Simulation summary

Within r2SCAN+rVV10, P-6m2 MoP(10-10) on P212121 BaSiO3(001) (remark: this method failed a lab check: work of separation) is found to have a work of separation of 0.530 J/m².
P63/mmc NbSe2(0001) on Pm-3m CsHgF3(110) was studied in r2SCAN+rVV10 (remark: this method failed a lab check: work of separation), where its work of separation equals 0.268 J/m².
Pt (100)/Cu3Au (100) was studied in r2SCAN+rVV10, where its work of separation equals 4.30 J/m², its shortest distance across equals 2.46 Å and its contact potential equals 1.26 eV.
LaNbO4 (110)/Ge (111), fit 2 was studied in r2SCAN+rVV10, where its work of separation equals 0.890 J/m², its shortest distance across equals 1.87 Å and its interface dipole equals -1.94 eV.
C2/c Li3TaO4(001) on Pm-3m BaSnO3(100) was studied in r2SCAN+rVV10, where its work of separation equals 2.37 J/m², its shortest distance across equals 2.08 Å and its interface dipole equals 0.399 eV.
PdS2 (001)/BaSnO3 (110) was studied in r2SCAN+rVV10, where its work of separation equals 0.417 J/m², its shortest distance across equals 1.59 Å and its interface dipole equals 0.314 eV.
CuInTe2 (110)/Mg2PN3 (100) was studied in r2SCAN+rVV10, where its work of separation equals 0.464 J/m², its shortest distance across equals 2.25 Å and its interface dipole equals 0.984 eV.
Within r2SCAN+rVV10, Fm-3m LaH2(110) on F-43m AlP(110) (remark: this method failed a lab check: work of separation) is found to have a work of separation of 1.77 J/m².
Within r2SCAN+rVV10, SrBiO3 (011)/4H SiC (0001)B, fit 3 is found to have a work of separation of 3.16 J/m², a shortest distance across of 1.62 Å and an interface dipole of -1.45 eV.
FeAs2 (101)/cubic PbTiO3 (100) was studied in r2SCAN+rVV10, where its work of separation equals 1.06 J/m², its shortest distance across equals 1.89 Å and its interface dipole equals 0.694 eV.
AgCl (100)/Sr2TiO4 (001) was studied in r2SCAN+rVV10, where its work of separation equals 1.10 J/m², its shortest distance across equals 2.36 Å and its interface dipole equals 2.34 eV.
Within r2SCAN+rVV10, cubic CdSe (110)/cubic ZnS (110) is found to have a work of separation of 0.261 J/m², a shortest distance across of 2.51 Å and an interface dipole of -0.0720 eV.
Pt2Si (112)/NdGa2 (10-11) was studied in r2SCAN+rVV10, where its work of separation equals 2.63 J/m², its shortest distance across equals 2.50 Å and its contact potential equals 1.45 eV.
Within r2SCAN+rVV10, Cmcm ScGe(010) on Pm-3m LaZn(110) is found to have a work of separation of 1.80 J/m², a shortest distance across of 2.46 Å and a contact potential of -0.345 eV.
Fddd Sc2Se3(001) on Pnma YAlO3(100), fit 2 was studied in r2SCAN+rVV10, where its work of separation equals 1.39 J/m², its shortest distance across equals 1.95 Å and its interface dipole equals -0.0442 eV.
TiPtSn (110)/Na2PtO2 (001) was studied in r2SCAN+rVV10, where its work of separation equals 1.48 J/m², its shortest distance across equals 1.97 Å and its interface dipole equals 3.07 eV.
MgAs4 (100)/ZnO (10-10) was studied in r2SCAN+rVV10, where its work of separation equals 0.998 J/m², its shortest distance across equals 1.91 Å and its interface dipole equals 0.0208 eV.
ScNiBi (110)/CuGaSe2 (110) was studied in r2SCAN+rVV10, where its work of separation equals 1.23 J/m², its shortest distance across equals 2.24 Å and its interface dipole equals -0.984 eV.
CoAl2O4 (111)/MgTiO3 (01-12) was studied in r2SCAN+rVV10, where its work of separation equals 1.62 J/m², its shortest distance across equals 1.77 Å and its interface dipole equals 2.18 eV.
V2O5 (001)/BeS (111)B was studied in r2SCAN+rVV10, where its work of separation equals 0.639 J/m², its shortest distance across equals 1.56 Å and its interface dipole equals 0.857 eV.
KZnF3 (110)/CeO2 (110) was studied in r2SCAN+rVV10, where its work of separation equals 0.890 J/m², its shortest distance across equals 2.41 Å and its interface dipole equals 1.88 eV.
TiSi2 (001) (Fddd)/FePt (101) was studied in r2SCAN+rVV10, where its work of separation equals 3.97 J/m², its shortest distance across equals 2.46 Å and its contact potential equals -1.01 eV.
Within r2SCAN+rVV10, ZnGa2O4 (110)/SrBiO3 (010) is found to have a work of separation of 2.15 J/m², a shortest distance across of 1.87 Å and an interface dipole of 2.08 eV.
Within r2SCAN+rVV10, Ba3P2O8 (0001)/Si (110) is found to have a work of separation of 0.238 J/m², a shortest distance across of 3.40 Å and an interface dipole of -0.943 eV.